Calculated properties

RPBE run on cluster of 2 titanium atoms on the molybdenum (110) surface with half a monolayer of oxygen ordered (2×1) in threefold hollow sites, lowest form found, including any reaction with the surface (remark: the same calculation in r2SCAN+rVV10 missed its lab check; it reacts with the surface, and a lower structure may well be missing) finished: binding energy per atom against isolated adatoms (positive if bound) = 0.91 eV, energy per atom relative to the bulk metal = -1.11 eV, binding energy per atom against free atoms (positive if bound) = 5.92 eV
DFT (PBEsol) run on Na-doped m-Hf₀.₅Zr₀.₅O₂ (P21/c), 6.25 cat% Na, with 4.69% compensating O vacancies, stress-free, one quasi-random Hf15Zr15Na2O61 cell finished: mean static permittivity (at fixed strain) = 18.5, lowest principal static permittivity (at fixed strain) = 15.8, middle principal static permittivity (at fixed strain) = 19.4, highest principal static permittivity (at fixed strain) = 20.2
hybrid DFT (HSE06) run on nitrogen-vacancy–hydrogen complex near the interface of Si₃N₄-capped polar GaN, 1.2 Å into the amorphous Si3N4 from interface 1, the Ga face, (0001), of GaN against Si3N4 (remark: one site in one model; the passivant doesn't stay bonded at the defect; this method missed its lab check) finished: transition level above valence band of GaN (+2/0) = 2.09 eV
harmonic transition-state theory on optB88-vdW//rev-vdW-DF2 run on reaction Ir(MeCp)(chd)* + O* → Ir(MeCp)* + cyclo[CH(O)CHCH2CH2CHCH]* on Ir(211), chd: 1,3-cyclohexadiene (remark: the same calculation in rev-vdW-DF2 missed its lab check on barriers; an adsorbate's ring lies on the surface, and has nearly left its metal; a much lower path may exist; only an estimate, as no saddle converged) finished: log10 of the forward rate constant in s⁻¹ (200 °C, per site at unit coverages) = -16.3, log10 of the forward rate constant in s⁻¹ (300 °C, per site at unit coverages) = -11.1, log10 of the forward rate constant in s⁻¹ (400 °C, per site at unit coverages) = -7.5
harmonic transition-state theory on RPBE//rev-vdW-DF2 run on hydrogen loss from adsorbed CH₃NH (CH₃NH* → CH₂NH* + H*) on the Mo/Si-terminated (110) slab of tetragonal MoSi₂ finished: log10 of the forward rate constant in s⁻¹ (200 °C) = 2.4, log10 of the forward rate constant in s⁻¹ (300 °C) = 4.2, log10 of the forward rate constant in s⁻¹ (400 °C) = 5.5, log10 of the backward rate constant in s⁻¹ (300 °C, per site at unit coverages) = 5.3
r2SCAN+rVV10 run on initially bare Si₀.₅Ge₀.₅(100)-p(2×2) with buckled dimers after adsorption of 6.5 HF per nm², removal of one surface atom as GeH(g), 1.23 nm² cell (remark: not checked against measurements; a rebuilt layer, which a real surface needn't reach; an upper bound; one random arrangement of the alloy) finished: removal energy (at the easiest site found, with any ligands taken from the surface) = 4.94 eV
PBEsol on HSE06 geometries run on α-quartz SiO₂, complex formed by interstitial oxygen and sulfur replacing oxygen, charge -1, spin 1/2, about C1 symmetry (remark: this charge is never the stable one) finished: net spin on all the O atoms = 0.31 electrons, net spin on all the S atoms = 0.69 electrons, net spin on all the Si atoms = 0.00 electrons
r2SCAN on r2SCAN+rVV10 geometries run on 2H-WSe2 (P63/mmc) with Cl on 2.08% of the Se sites (6.7×10²⁰ cm⁻³), bulk layered crystal, periodic array of neutral dopants, at the undoped r2SCAN+rVV10 lattice, no spin-orbit coupling (remark: not checked against measurements; the sampled k-points may miss some valleys) finished: Fermi level above the conduction band edge (undoped host with as many electrons in jellium) = 0.160 eV
r2SCAN ΔSCF run on m-HfO₂, complex formed by lanthanum replacing hafnium and carbon replacing oxygen, charge +3, on the O site with 3 Hf at 2.04 to 2.14 Å, atom: C with 2 O at 1.30 to 1.33 Å and 2 Hf at 2.38 to 2.65 Å, part of the defect (remark: such values missed their lab check) finished: initial-state part of the C 1s shift (relative to interstitial C at charge +4) = -2.55 eV
r2SCAN+rVV10 run on polar orthorhombic (Pca21) HfO2 with Ca on 6.25% of the cation sites and Nb on 12.5% of the cation sites, stress-free, one quasi-random Hf26Nb4Ca2O64 cell, uniform polarization reversal through the tetragonal structure (remark: the tetragonal structure is distorted) finished: mean travel of the anions relative to the cations = 0.559 Å, effective charge of an anion over its travel = -1.96 e
DFT (PBEsol) run on antipolar orthorhombic (Pbca) Hf0.5Zr0.5O2 with N on 3.12% of the anion sites and F on 3.12% of the anion sites, stress-free, one quasi-random Hf16Zr16O60N2F2 cell (remark: not checked against measurements) finished: energy relative to the polar Pca21 phase = -12.7 meV per formula unit
hybrid DFT (HSE06) run on MgO [Fm3̄m], complex formed by titanium replacing magnesium and fluorine replacing oxygen, charge 0, spin 3/2, about Cs symmetry, nucleus: Ti with 5 O at 2.22 to 2.23 Å and 1 F at 2.28 Å, part of the defect and with the most spin (remark: transition-metal guests' couplings missed their lab check; the orbital term is left out, and may be large) finished: axial ⁴⁷Ti hyperfine coupling b (A∥ = a + 2b) = -1.22 MHz
r2SCAN+rVV10 run on adsorbed Co monomer on a pseudomorphic Pd double layer on Ru(0001) (remark: the added element's arrangement is assumed) finished: distance to the nearest Pd atom (at the easiest hop's saddle) = 2.35 Å, height above the clean surface's outermost atom (at the easiest hop's saddle) = 1.81 Å, Bader charge (at the easiest hop's saddle) = 0.53 e, magnitude of its Hirshfeld spin moment (at the easiest hop's saddle) = 2.55 μB
B3LYP-D4/C-PCM with no outer waters run on [Co(C₁₀H₁₂N₂O₈)(OH)]3- (solvent: water), distorted octahedral, quartet, ligand bound by 2 amine N and 3 carboxyl O; ligand, in any protonation state: ethylenediaminetetraacetate finished: highest harmonic wavenumber = 3816 cm-1
r2SCAN ΔSCF run on 4H-SiC [P63mc], Al on Si's site next to P on C's site, 4H polytype, charge 0, on the C site with 4 Si at 1.89 Å and the Si site with 4 C at 1.88 to 1.89 Å, atom: Al with 3 C at 1.94 Å and 1 P at 2.23 Å, part of the defect (remark: such values missed their lab check, which had only other elements) finished: core-level Al 2p binding-energy shift (relative to Al on Si's site at charge -1) = 0.50 eV, initial-state part of the Al 2p shift (relative to Al on Si's site at charge -1) = 0.57 eV, final-state (screening) part of the Al 2p shift (relative to Al on Si's site at charge -1) = -0.07 eV
r2SCAN+rVV10//rev-vdW-DF2 run on reaction Al(CH3)* → Al* + CH3* on Al/Ir-terminated IrAl(110) precovered with 9.8 Al per nm², 1.02 nm² cell (remark: the same calculation in rev-vdW-DF2 missed its lab check on clean surfaces' barriers; the search may have missed a lower arrangement of the layer) finished: reverse activation barrier from the separately adsorbed products = 0.59 eV, energy of the transition state less that on the clean surface, both relative to the gas = -0.54 eV
rev-vdW-DF2 run on reaction Ta(NH3)Cp2* → TaCp2* + NH3* on N-terminated ε-TaN(10-11) (remark: this method puts whole depositions too far uphill) finished: reaction energy (each species adsorbed separately) = -1.23 eV
hybrid DFT (HSE06) run on P on Si's site with added H near the interface of SiO2 on Si0.75Ge0.25(001) strained to Si, 3.5 Å into the Si0.75Ge0.25 from interface 1 (remark: one site in one model) finished: net spin moment (charge state +1) = 1 μB, largest Hirshfeld spin of one atom, on P (charge state +1) = 0.35 μB
hybrid DFT (HSE06) run on zinc-blende CdTe [F4̄3m], chlorine replacing tellurium, with the pure elements as reservoirs (remark: not checked against measurements) finished: formation energy with Fermi level in mid gap = -0.48 eV, most stable charge with Fermi level in mid gap = 1 e, formation energy with Fermi level at valence band top (charge +1) = -1.27 eV
DFT (r2SCAN) run on an extra Hf atom in hydrogenated amorphous silicon nitride (SiN:H) with 20% H, charge 0, mean over cells (remark: the glass is a bond-switching model; a saddle is unconfirmed; charge or spin leaves the guest in some cells; an electronic state is unsure) finished: Bader charge of Hf (at the transition state of migration) = 2.09 e, net spin moment (at the transition state of migration) = 0.0 μB, distance from Hf to its nearest atom (at the transition state of migration) = 1.79 Å, strain energy of the glass (at the transition state of migration) = 10.81 eV
optB88-vdW//rev-vdW-DF2 run on Al-terminated Ni₂Al₃(101̄1) with an adlayer of Cl atoms, 1.21 nm² cell (remark: not checked against measurements; the surface itself rearranges) finished: mean formation energy per adsorbate (11.6 per nm², against Cl2(g)) = -2.17 eV
PBEsol ΔSCF on HSE06 geometries run on a-ZrO₂/a-SiO₂ stack, O atom (bonded to 3 Zr at 1.96 to 2.18 Å; 3.3 Å from the defect's centre; 1.5 Å into the amorphous ZrO2 from the interface) at an O vacancy (charge +1; spin moment 1 μB; 2.8 Å into the amorphous ZrO2 from the interface) in a stack (remark: atoms' shifts narrowly missed their lab check; one small model of the interface; includes a wider rearrangement of the stack; atoms move off their sites) finished: initial-state part of the O 1s shift (relative to the same atom without the defect) = 0.59 eV, final-state (screening) part of the O 1s shift (relative to the same atom without the defect) = 0.03 eV
DD-PBE0 on HSE06 geometries run on ZrHfO₄ [Pc], complex formed by strontium replacing hafnium and magnesium replacing hafnium, polar orthorhombic phase, Hf and Zr in alternate (001) planes, charge -1, spin 1/2, about C1 symmetry, nucleus: O with 2 Zr at 2.11 to 2.22 Å, 1 Hf at 2.18 Å, 1 Mg at 2.24 Å and 1 O at 2.40 Å, 3.14 Å from the atom with the most spin (remark: this charge is never the stable one) finished: isotropic ¹⁷O hyperfine coupling a = -16.9 MHz, axial ¹⁷O hyperfine coupling b (A∥ = a + 2b) = -12.2 MHz, net spin on the atom (in its Voronoi cell) = 0.071 electrons
DFT (r2SCAN) run on amorphous In-Ga oxide (In:Ga = 3:1), O atom (of those within 4 Å) whose 1s level changes most at an O vacancy (charge +2) (remark: such values missed their lab check; a learned potential made the glass; some sites aren't minima in HSE06; some sites include a lasting rearrangement of the glass) finished: size of the quadrupole coupling C_Q of ¹⁷O (mean over the 6 sites where it's bonded to 3 In) = 4.83 MHz, size of the quadrupole coupling C_Q of ¹⁷O (mean over the 6 sites where it's bonded to 3 In and 1 Ga) = 2.56 MHz, size of the quadrupole coupling C_Q of ¹⁷O (mean over the 8 sites where it's bonded to 4 In) = 2.72 MHz
harmonic transition-state theory on rev-vdW-DF2 run on reaction Hf(cyclo[CCHCHCHCH])(CH3)2(Cp)* → Hf(CH3)2(Cp)* + cyclo[CCHCHCHCH]* on Hf/N-terminated HfN(100) (remark: this method missed its lab check on barriers; a much lower path may exist) finished: log10 of the forward rate constant in s⁻¹ (200 °C) = -12.5, log10 of the forward rate constant in s⁻¹ (300 °C) = -8.1, log10 of the forward rate constant in s⁻¹ (400 °C) = -5.0, log10 of the backward rate constant in s⁻¹ (300 °C, per site at unit coverages) = -6.7
RPBE//r2SCAN+rVV10 run on amorphous Al2O3 with 7.2 F per nm², etch step HF(g) → F (on 1 Al) + H (on 1 O), with the surface's O-Al and O-Al parted (HF splitting its H-F bond, starting over Al and O), 1.11 nm² cell (remark: not checked against measurements; one patch of a glass that a learned potential made; the surface is metastable, as it has a lower form) finished: adsorption energy before reaction (negative if bound) = -0.62 eV, reaction energy (from the separated reactants to the product) = -1.26 eV
PBEsol on r2SCAN geometries run on V on Ru's site in amorphous Ru70Ta30, mean over sites (remark: the same calculation in r2SCAN missed its lab check; a learned potential made the glass; sites were chosen for an easy hop of the host's atom) finished: activation energy of the vacancy hop relative to Ru's own (barrier difference less binding) = -0.25 eV
ωB97M-V/C-PCM//B3LYP-D4 run on aqueous cleavage of the Ge-O bond in Ge(GeH₃)(OH)₂-OGeH₃ (cluster model of germanium's native oxide) by HF, 3 further explicit waters, etchant at 1 mol/L, associative path (remark: this method missed its lab check) finished: Gibbs energy of the product complex relative to the separated reactants (25 °C) = 9.8 kJ/mol
r2SCAN+rVV10 run on Eu-doped m-ZrO₂ (P21/c), 6.25 cat% Eu, with 1.56% compensating O vacancies, stress-free, one quasi-random Zr30Eu2O63 cell (remark: not checked against measurements) finished: Hill bulk modulus = 178 GPa, Hill shear modulus = 85 GPa
G0W0@ωB97X-D3(BJ)//ωB97X-D3(BJ) run on gaseous FeI2(CO)3, name: tricarbonyldiiodoiron (remark: not checked against measurements; a ground state's spin is unsure) finished: binding energy of occupied level 7 (counted from the highest, with levels of like energy grouped) = 9.6 eV, binding energy of occupied level 8 (counted from the highest, with levels of like energy grouped) = 9.6 eV, binding energy of occupied level 9 (counted from the highest, with levels of like energy grouped) = 10.2 eV, binding energy of occupied level 10 (counted from the highest, with levels of like energy grouped) = 10.4 eV, binding energy of occupied level 11 (counted from the highest, with levels of like energy grouped) = 10.4 eV, binding energy of occupied level 12 (counted from the highest, with levels of like energy grouped) = 10.5 eV
HSE06 ΔSCF on r2SCAN geometries run on HfSiO4 [I41/amd], vacancy of O next to interstitial H, charge -1, atom: Hf with 1 H at 1.92 Å and 7 O at 2.15 to 2.53 Å, 1.8 Å from the defect (remark: such values missed their lab check, which had only other elements; the frozen core may make Hf's shifts 10 to 20% too large) finished: core-level Hf 4f binding-energy shift (relative to the perfect crystal) = -1.19 eV
LDA on r2SCAN+rVV10 geometries run on free-standing wurtzite (P6_3mc) AlN(0001) slab with 6 cation layers, 2×2 cell, with 2 × (OH⁻ added on the positive face and H⁺ added on the negative face) per 33 Å² cell (remark: not checked against measurements; unsure, as the film's gap is nearly or fully closed in r2SCAN+rVV10; includes the effect of the field from its faces' net charge; the bare film is only metastable) finished: energy change from the bare film (per pair of charges put on the faces, taking up H2O, negative if favorable) = -6.022 eV